Calculated properties

Crystal	Method	Remark	Refractive index at 1550 nm
a-Ge$_6$Sb$_{40}$Te$_{54}$	r2SCAN with HSE06's shift	a learned potential made the glass	4.830
a-As$_{13}$Ge$_5$Te$_{82}$	r2SCAN with HSE06's shift	a learned potential made the glass	4.956
a-Ge$_{14}$Sb$_{22}$Te$_{64}$	r2SCAN with HSE06's shift	a learned potential made the glass	4.895
a-Se$_{73}$Si$_{27}$	r2SCAN with HSE06's shift	a learned potential made the glass	2.149